HSE06 run on 2H-aluminium nitride, Ti(Al)-Y(Al) pair, charge 0, spin 1/2, about Cs symmetry, nucleus: Al with 4 N at 1.84 to 1.91 Å, 3.22 Å from the atom with the most spin, mean of 2 alike finished: ²⁷Al quadrupolar coupling constant = 3.61 MHz, EFG asymmetry parameter η = 0.49, net unpaired spin inside the atomic Voronoi polyhedron = 0.004 electrons, Np↑ − Np↓ in the atom's PAW sphere = 0.001 electrons, integrated d spin density inside the atomic PAW sphere = 0.001 electrons
TASK on r²SCAN geometries run on diamond (Fd-3m) with Si_C defects at a concentration of 1.4×10²¹ cm⁻³ (site fraction 0.781%), periodic neutral impurities, r2SCAN lattice of the undoped host, spin-orbit coupling neglected (remark: not checked against measurements) finished: ratio of free-carrier concentration in the host bands to dopant concentration = 0.00
DD-RSH-CAM run on zircon-type ZrSiO4, Pb(Si) defect (remark: this charge state isn't settled) finished: distance between Pb and its nearest neighbor O in the +4 charge state = 1.95 Å, displacement of Pb from the lattice site in charge state +4 = 1.66 Å, distance between Pb and its nearest neighbor O in the +3 charge state = 1.92 Å, displacement of Pb from the lattice site in charge state +3 = 1.38 Å, distance between Pb and its nearest neighbor O in the 0 charge state = 1.94 Å, displacement of Pb from the lattice site in charge state 0 = 0.04 Å
transition-state theory on r²SCAN+rVV10 run on silicon-rich amorphous SiN:H containing 13 at.% hydrogen (modeled as Si52N56H16), reaction Si-N + HCl → Si-Cl + H-N of one molecule with one Si-N bond, at one 1.76 Å bond picked for a low product, with the attacked Si bonded to 1 H, 2 N and 1 Si, and the leaving N to 3 Si at angles of 119° and 125° to the bond (remark: not checked against measurements; the glass is a bond-switching model; may be several orders of magnitude too high; the highest of 2 saddles; leaves out any barrier to the bond's final parting; a higher saddle may lie on the way; no tunnelling or back reaction) finished: log10(k/s⁻¹) at 25 °C, with the molecule already next to the bond = -5.9, log10 per-bond rate (s⁻¹, equilibrated with 1 bar of gas, 25 °C) = -7.2
r²SCAN+rVV10 run on bare 4H-polytype SiC(11-20), surface C atom (bonded to 3 Si, and to C of the adsorbate; level with the adsorbate-free surface's top heavy atom) beside intact adsorbed acetylacetone (enol), at a coverage of 0.93/nm² (remark: at best metastable, as a reacted form is lower) finished: smallest bonded C–Si distance = 1.83 Å, C-Si bond length (max) = 1.90 Å, bond length from surface C to adsorbate C = 1.62 Å
r²SCAN with half a core hole run on amorphous Ga-Zn mixed oxide with a molar Ga-to-Zn ratio of 2:1, O atom (neighbours Ga at 1.86 Å (which has 4 O), Ga at 1.87 Å (4 O), Zn at 1.98 Å (4 O); 2.4 Å from the defect) at an O vacancy (charge +2; the missing O was bonded to 2 Ga and 1 Zn; nearest metals Zn at 1.7 Å, Ga at 2.2 Å, Ga at 2.6 Å, Ga at 3.1 Å and Zn at 3.1 Å), smeared by 1 eV, energy axis anchored to the peak position measured for ZnO (remark: not checked against measurements; a learned potential made the glass; includes a lasting rearrangement of the glass) finished: O K-edge XAS cross section at the maximum of the sole peak = 1.53 Mb
HSE06 on r²SCAN geometries run on amorphous InGaZnO_x (In/Ga/Zn molar ratio 1/3/2), O atom (bonded to 2 Ga and 2 Zn; 3.01 Å from the defect) at an O vacancy holding one H (charge -1; as H on metal; the missing O was bonded to 2 Ga and 1 Zn; nearest metals Ga at 1.5 Å, Ga at 1.6 Å, Zn at 2.0 Å, Ga at 3.5 Å and Zn at 3.5 Å) (remark: such values missed their lab check; a learned potential made the glass; metals trap two of the electrons, and in HSE06 such forms are almost never as stable as charge +1) finished: ¹⁷O quadrupole coupling C_Q (eQV_zz/h) = -2.36 MHz
RPBE run on tetragonal HfAl3 (space group I4/mmm), one extra Cl atom, on the Al sublattice, displacing the host Al, D0_22 type (remark: not checked against measurements; may not be converged with the cell's size) finished: formation energy relative to the most stable Cl site in the extreme Al-rich limit, where a native defect has zero formation energy = 1.19 eV, formation energy relative to the most stable Cl site in the extreme Hf-rich limit, where a native defect has zero formation energy = 1.25 eV, defect formation energy relative to the lowest-energy Cl site, with chemical potentials halfway between their extremes = 0.89 eV